compound & space group & case & functional & remark & result \\
\hline
4H-SiC & P6$_{3}$mc & Ag in an interstitial position ($\mathrm{Ag_{i}}$), 4H polytype, charge 0, spin 1/2, about Cs symmetry, nucleus: Si with 3 C at 1.79 to 1.96 Å, 1 Ag at 2.15 Å and 3 Si at 2.44 to 2.55 Å, with the most spin & PBEsol on HSE06 geometries & this charge is never the stable one; the isotropic part lacks core polarization & isotropic HFCC of ²⁹Si -348 MHz; ²⁹Si dipolar hyperfine coupling T (A∥ = a$_{iso}$ + 2T) -36.5 MHz \\
Ru & P63/mmc & adsorbed atomic P on the (0001) surface, unreconstructed, with the B step (close-packed, with a triangular microfacet), on the vicinal (01-19) surface with terraces 10.5 Å wide on average, between A and B steps in turn, one P per 8.1 Å of step, with P at the step, bonded to 1 Ru of the step's foot, 2 Ru of the terrace and 2 Ru of the step's edge & DFT (PBEsol) & - & vertical distance above the unrelaxed step edge -0.37 Å; signed horizontal distance from the ideal, unrelaxed step edge (downhill positive) 2.08 Å; d$_{min}$(P-Ru) 2.29 Å \\
ZrSi$_{2}$ & Cmcm & Pd diffusion via vacancies, on Zr's site, paired with a vacancy of Zr, axes c < a < b & RPBE on r²SCAN geometries & not checked against measurements & vacancy–solute binding energy, positive for attraction -0.09 eV \\
LaAlO$_{3}$ (amorphous) & - & reaction Al-O + H2O → Al-OH + H-O of one molecule with one Al-O bond, at one 1.76 Å bond picked for a low transition state and for a low product, with the attacked Al bonded to 4 O, and the leaving O to 2 Al and 1 La at angles of 95° and 121° to the bond & PBE0-D3(BJ) on r²SCAN+rVV10 geometries & the same calculation in r2SCAN+rVV10 missed its lab check on reaction energies; a learned potential made the glass; other bonds change too; the search is unsure in glasses with a metal; the attacked bond doesn't fully break; the energy may include a settling of the glass & ΔE$_{r}$ with respect to the isolated gas molecule and the empty glass host (exothermic if < 0) -1.66 eV \\
Si(111)-2×2, clean, adatom-terminated & - & reaction Si3H8(g) → Si2H5* + SiH3* (dissociative adsorption; Si2H5 goes to the Si adatom and SiH3 to the Si rest atom) at an adatom and the nearest rest atom (bare Si and bare Si), 1.54 nm² cell & transition-state theory on rev-vdW-DF2//r²SCAN+rVV10 & r2SCAN+rVV10 missed its lab check on barriers & lg(r/s⁻¹) per vacant site for reaction from the gas phase at 400 °C and 1 Torr 0.8; lg(r/s⁻¹) per vacant site for reaction from the gas phase at 600 °C and 1 Torr 0.9; lg(r/s⁻¹) per vacant site for reaction from the gas phase at 800 °C and 1 Torr 0.9; lg(r/s⁻¹) per vacant site for reaction from the gas phase at 1000 °C and 1 Torr 1.0; log10 of the first-order rate constant in s⁻¹ for barrier crossing from the adsorbed state at 400 °C 8.3; log10 of the first-order rate constant in s⁻¹ for barrier crossing from the adsorbed state at 600 °C 9.1 \\
clean (10-10) surface of GaN & - & O atom (bonded to C and Al, and to Ga of the surface) of intact adsorbed AlMe2(OiPr), coverage 1.01 per nm² & PBEsol ΔSCF on r²SCAN+rVV10 geometries & not checked against measurements; at best metastable, as a reacted form is lower & O 1s core-electron binding energy shift (ΔCEBE) from O bonded to both C and Al in an isolated (CH3)2AlOCH(CH3)2 molecule -0.09 eV \\
Re & P6$_{3}$/mmc & Be on Re's site at the I2 stacking fault on (0001) & r2SCAN meta-GGA & not checked against measurements; the reference site may not be converged & segregation energy at the site closest to the fault plane (negative = bound) 0.211 eV; ΔE$_{seg}$ (most favorable site near the fault, negative = segregation favored) 0.028 eV \\
adsorbate-free Pd (111) facet & - & surface Pd atom (bonded to 9 Pd, and to C of the adsorbate; 0.1 Å above the adsorbate-free surface's top heavy atom) beside the adsorbed product of the step ZnEt2 → ZnEt* + Et*, coverage 0.95 per nm² & RPBE ΔSCF on r²SCAN+rVV10 geometries & its lab check passed, but had no case like this; the product may have lower forms & E$_{B}$(Pd 3d5/2) (E$_{F}$ = 0, calibrated to one experimental line) 335.88 eV; Pd 3d5/2 chemical shift referenced to the substrate's own Pd 3d5/2 line 0.79 eV \\
HCl-mediated splitting of the Hf–O bond in the HfF$_{3}$-OSi(OH)$_{3}$ cluster model of hafnium silicate in aqueous media & - & 3 further explicit waters, etchant at 1 mol/L, its parts already together, a path on which the metal first binds the new group & ωB97M-V/SMD//B3LYP-D4 & this method missed its lab check; includes the metal's uptake of water; the metal may hold too few waters; forms with a further bridge, which can be much lower, were left out & Gibbs free energy of association of the separated reactants into the reactant complex at 25 °C -82.2 kJ/mol; activation free energy from the separated reactants to the first transition state (Hf–Cl bond formation) at 25 °C -43.1 kJ/mol; Gibbs free energy of the first intermediate (bond intact, new non-water ligand on the metal) relative to the separated reactants at 25 °C -70.2 kJ/mol; Gibbs free energy of the second intermediate (bond intact, new non-water ligand on the metal) relative to the separated reactants at 25 °C -75.1 kJ/mol; G$_{rel}$ of the 3rd TS (Hf-O bond-breaking step, T = 25 °C, zero at isolated reactants) -57.6 kJ/mol \\
diffusion of the Al self-interstitial along the coincidence interface of NiAl(110) with N-terminated wurtzite AlN(000-1) & - & matched at 8:11 surface cells, rotated by 12.4°, AlN strained by 3.7% and -2.7% & r2SCAN meta-GGA & this method missed its lab check; an idealized interface; the defect's lowest form includes an antisite, and might come apart; a path might leave an antisite behind; may depend on the cell's width & migration energy barrier in the [001] direction 2.76 eV; minimum migration barrier over directions, relative to the bulk value 1.55 eV; migration barrier in the easiest direction minus the bulk's, plus the segregation energy -3.73 eV \\
β-Si$_{3}$N$_{4}$(0001) with 6.0 NH$_{2}$/nm² and 6.0 NH/nm² & - & band of the rock of NH2 bonded to Hf (one mode per cell) at the reacting site after the step N-HfCl(NH2)2* + NH3 → N-Hf(NH2)3* + HCl (earlier: HfCl4 binds at N-H and loses Cl as HCl, then NH3 replaces the grafted group's Cl with NH2, releasing HCl (twice)), 1.5 nm² cell & DFT (PBEsol) & such values missed their lab check in r2SCAN+rVV10; the product may have lower forms; less sure, as it couples to atoms that were held & harmonic frequency 614 cm-1 \\
a-InGaZnO$_{4}$ & - & O atom (bonded to 2 In and 1 Zn; 3.35 Å from the defect) at an O vacancy holding one H (charge -1; as H on metal; the missing O was bonded to 2 In and 2 Zn; nearest metals Zn at 1.8 Å, Zn at 2.0 Å, In at 2.1 Å, In at 2.6 Å and Zn at 3.8 Å) & HSE06 on r²SCAN geometries & such values missed their lab check; a learned potential made the glass; it may ionize in a larger cell; metals trap two of the electrons, and in HSE06 such forms are almost never as stable as charge +1 & oxygen-17 quadrupolar coupling C_Q 2.78 MHz \\
α-Al2O3 & R-3c & F on O's site next to Y on Al's site, charge 0, spin 1/2, about C1 symmetry, nucleus: O with 4 Al at 1.87 to 2.07 Å, 2.97 Å from the atom with the most spin & r²SCAN on HSE06 geometries & this charge is never the stable one; in a test radical the isotropic part was over 25% off the all-electron value & Fermi contact hyperfine coupling a$_{iso}$ of ¹⁷O -68.0 MHz; anisotropic part b of the ¹⁷O hyperfine interaction (A∥ = a$_{iso}$ + 2b) -4.59 MHz \\
Ni(Me-amd)2 adsorbed on Ni/Si-terminated NiSi(111) precovered with 1.3 Me-amd per nm² & - & 1.54 nm² cell, Me-amd: N,N'-dimethylacetamidinate & rev-vdW-DF2 & - & minimum adsorbate–surface Ni–Si distance 2.19 Å; minimum adsorbate–surface N–Si distance 1.82 Å; longest Ni-N bond length in the adsorbate 1.99 Å; longest C-N bond length in the adsorbate 1.47 Å; length of the longest C-C bond within the adsorbed species 1.52 Å \\
reactant complex of the gas-phase ligand exchange Ni(tmeda)Cl2 + SiH(CH3)3 → NiH(tmeda)Cl + SiCl(CH3)3 & - & triplet; tmeda: tetramethylethylenediamine & PW6B95-D3(BJ)//ωB97X-D3(BJ) & not checked against measurements & 298 K enthalpy referenced to the isolated reactants -31.8 kJ/mol \\
Cu & Fm-3m & Al-Mo pair (Al on Cu's site and Mo on Cu's site), 108-site supercell, 2.64 Å apart, on lattice sites 2.53 Å apart, sharing 4 host neighbours & PBEsol on rescaled r²SCAN geometries & the same calculation in r2SCAN missed its lab check on indium's pairs in Cu and Ag & binding energy (positive for attraction) 0.066 eV \\
Ni & Fm-3m & $\mathrm{S_{i}}$ migration, ferromagnetic, at the highest saddle for diffusion in three dimensions, S next to 6 Ni & RPBE & rough, from a coarse k-mesh & trace of the relaxation volume tensor 20.2 Å3 \\
amorphous In-Ga-Zn oxide (In:Ga:Zn = 3:1:2) & - & In atom (bonded to 6 O; to 7 O without the defect; 3.69 Å from the defect) at interstitial H (charge -1; as a hydroxyl; nearest metals Zn at 2.6 Å, In at 2.8 Å, Ga at 2.8 Å, In at 2.8 Å and Zn at 2.9 Å) & HSE06 on r²SCAN geometries & such values missed their lab check, which had only other elements; a learned potential made the glass; it may ionize in a larger cell; metals trap two of the electrons, and in HSE06 such forms are almost never as stable as charge +1 & quadrupole coupling constant C_Q of ¹¹⁵In -146 MHz \\
I atom adsorbed on Ru–Si-terminated CsCl-structured RuSi(110) bearing 12.3 O/nm² & - & 0.97 nm² cell & r²SCAN+rVV10//rev-vdW-DF2 & the same calculation in rev-vdW-DF2 missed its lab check on clean surfaces; the surface itself rearranges; the layer rearranges into a lower form than its reference; the layer has a lower arrangement that the search missed; the search may have missed a lower arrangement of the layer; may include a further rebuilding of the surface & surface binding energy of the adsorbate, E$_{b}$ (negative if bound) -2.39 eV; adsorption energy difference from the bare surface (positive if weaker) 0.39 eV \\
amorphous ternary oxide containing indium and zinc in a mole ratio of 1 to 1 & - & O atom (bonded to 1 In and 3 Zn; 3.04 Å from the defect) at an O vacancy (charge +2; the missing O was bonded to 2 In and 2 Zn; nearest metals Zn at 2.1 Å, Zn at 2.2 Å, In at 2.3 Å, In at 2.8 Å and In at 3.3 Å) & r2SCAN meta-GGA & not checked against measurements; a learned potential made the glass; without the cell's charged background, about 0.2 eV higher per unit of positive charge; with the core hole its sign may differ & O 1s XPS binding energy shift (initial-state approximation) referenced to the mean of all O sites in the defect-free film 0.40 eV; initial-state O 1s core-level binding energy shift relative to the same atom in the defect-free structure 0.14 eV \\
β-Ga$_{2}$O$_{3}$ & C2/m & Ta incorporated on the Ga sublattice (TaGa), charge +1, spin 1/2, on the Ga site with 6 O at a mean 2.00 Å, about Cs symmetry, nucleus: Ga with 4 O at 1.82 to 1.89 Å, 3.49 Å from the atom with the most spin, mean of 2 alike & r²SCAN on HSE06 geometries & sensitive to the k-mesh & C$_{Q}$(⁶⁹Ga) 18.9 MHz; N↑ − N↓ in the atom's Voronoi cell 0.000 electrons \\
HfO2 & Pca21 & N on O's site next to Sc on Hf's site, in its lowest form at each charge & DD-r²SCAN & not checked against measurements & minimum eigenvalue of the elastic dipole tensor P(q = +2), electron chemical potential at the VBM (positive for a defect that expands the host) -2.5 eV; middle of the three eigenvalues of the elastic dipole P, charge state q = +2, Fermi level pinned at the VBM, P > 0 for expansion 5.9 eV; largest principal value of the elastic dipole tensor in charge state +2 with the Fermi level at the VBM (positive for lattice expansion) 12.1 eV \\
gaseous WO & - & name: tungsten monoxide & PBE0-D3(BJ)//ωB97X-D3(BJ) & includes a large, rough spin-orbit shift; a ground state's spin is unsure & adiabatic EA 1.05 eV \\
HfSiO$_{4}$ (amorphous) & - & reaction Si-O + HBr → Si-Br + H-O of one molecule with one Si-O bond, at one 1.61 Å bond picked for a low transition state, with the attacked Si bonded to 4 O, and the leaving O to 1 Si and 1 Hf at an angle of 109° to the bond & rev-vdW-DF2 on r²SCAN+rVV10 geometries & barely checked against measurements; a learned potential made the glass; other bonds change too; probably about 0.2 eV too low, to judge by coupled cluster on molecules; the search is unsure in glasses with a metal; the molecule is no longer intact at the start; the attacked bond doesn't fully break; a higher saddle may lie on the way & E$_{TS}$ − E(lowest state of the molecule beside the bond) 0.45 eV \\